Calculated properties

Ir3Ti2Zr in #123 | r²SCAN | imaginary dielectric function ε_2 (interband only) at 0.5 eV 61 | imaginary dielectric function ε_2 (interband only) at 0.75 eV 49 | imaginary dielectric function ε_2 (interband only) at 1 eV 41 | imaginary dielectric function ε_2 (interband only) at 1.25 eV 27 | imaginary dielectric function ε_2 (interband only) at 1.5 eV 25 | imaginary dielectric function ε_2 (interband only) at 2 eV 35
V4SnSiC2 in P-6m2 | r²SCAN | imaginary dielectric function ε_2 (interband only) at 0.5 eV 64 | imaginary dielectric function ε_2 (interband only) at 0.75 eV 52 | imaginary dielectric function ε_2 (interband only) at 1 eV 39 | imaginary dielectric function ε_2 (interband only) at 1.25 eV 33 | imaginary dielectric function ε_2 (interband only) at 1.5 eV 24 | imaginary dielectric function ε_2 (interband only) at 2 eV 19